Simulation summary

According to PBEsol, YAuBi2 (P4/nmm) has a lowest optical phonon frequency at Γ (imaginary shown as negative) of 34.96 cm-1.
According to PBEsol+D3(BJ), neutral lithium in an interstitial position in Ga5AlNP5 (Pm) (relative to the pure elements, supercell of 24 atoms) (remark: doubtful: it includes the strain energy of another functional's geometry) has a formation energy E_f of -0.13 eV.
At the HSE06 level, CsLiPbSe2 (C2/m) shows a formation energy per atom of -1.04 eV per atom.
According to r2SCAN, neutral tin on the germanium site (site 1 of 3) in SnGe4O9 (C2) (relative to the pure elements, supercell of 28 atoms) has a formation energy E_f of 0.35 eV.
At the TM level, a neutral P interstitial in Ga8P5Sb3 (R3) (32-atom cell, from the pure elements) (remark: doubtful: it includes the strain energy of another functional's geometry) shows a formation energy E_f of 1.71 eV.
According to HSE06, SrHfP2 (R3m) (remark: doubtful: it includes the strain energy of another functional's geometry) has a formation energy per atom of -1.27 eV per atom.
According to r2SCAN, a neutral vacancy on the indium sublattice (site 2 of 2) in La9In3C2 (P-3m1) (calculated in a cell of 28 atoms) has an average displacement of first-nearest-neighbor atoms away from the defect site of 0.037 Å and a largest displacement of a host atom of 0.876 Å.
At the r2SCAN+SOC level, Ta3NbAs4Se4 (C2) shows an average DOS within approximately ±0.4 eV of the Fermi level of 0.486 states/eV per atom.
At the rMS-RPBEl level, neutral scandium on the iridium site in Sc3Ir3Ge2Si (P31m) (relative to the pure elements, supercell of 27 atoms) (remark: doubtful: it includes the strain energy of another functional's geometry) shows a formation energy E_f of 1.28 eV.
At the PBEsol level, the (100) surface of Hf2Nb2CN2 (Imm2) (11.0 Å thick film) shows a work function φ of 3.16 eV.
According to HSE06, YCuMnTe3 (Cmcm) has a highest spin moment of any atom of 4.515 Bohr magnetons.
According to r2SCAN+rVV10, tin-site lead in a sheet of Hf2SnSe6 (substituted fraction x = 1/4) (remark: doubtful: it includes the strain energy of another functional's geometry) has a substitutional energy of 1.04 eV.
At the HSE06 level, Be2Zn3Se5 (R3m) shows an atomic volume of 20.7 A^3/atom.
At the PBEsol level, oxygen-site selenium (site 3 of 3) in La3SnO3 (P-1) (substituted fraction x = 1/12) shows a substitutional energy of 3.18 eV.
At the HSEsol level, the (110) surface of ordered InAs0.5Sb0.5 (Pmc21) (3.9 Å thick film) shows an ionization potential of 5.38 eV.
At the r2SCAN level, the (001) surface of Ti2V3C4 (C2/m) (6.3 Å thick film) shows an average DOS within approximately ±0.2 eV of the Fermi level of 0.688 states/eV per atom.
At the LDA level, W2Pt6CuAg3 (I4mm) (remark: doubtful: it includes the strain energy of another functional's geometry) shows an energy of mixing ΔE_mix (reference states: WPt3Cu2 and WPt3Ag2, both in space group P4/mmm) of 16.13 meV per atom.
At the r2SCAN level, the (001) surface of Cr2ZrS4 (C2/m) (5.4 Å film) shows a net spin moment of 0.57 μB per atom.
According to r2SCAN, LaAg2Al3 (P6/mmm) has an average DOS within approximately ±0.4 eV of the Fermi level of 0.273 states/eV per atom.
According to r2SCAN, the (10-10) surface of Mg3CuAl3Ge2 (P-62m) (11.6 Å thick film) has an average DOS within approximately ±0.2 eV of the Fermi level of 0.242 states/eV per atom.
According to r2SCAN, the (11-20) surface of Cr4GeC2As (P-6m2) (4.4 Å thick film) (remark: doubtful: it includes the strain energy of another functional's geometry) has a γ_surf of 1.84 J/m².
According to PBEsol, ordered ZnS0.625Te0.375 (P1) has a lattice parameter a of 7.944 Å, a b of 7.945 Å and a lattice constant c of 13.61 Å.
At the HSE06 level, the (11-20) surface of GdCuO2 (R-3m) (3.6 Å film) shows an ionization potential of 5.26 eV.
According to r2SCAN, HfCo2P2 (P-3m1) has an average DOS within approximately ±0.2 eV of the Fermi level of 0.738 states/eV per atom.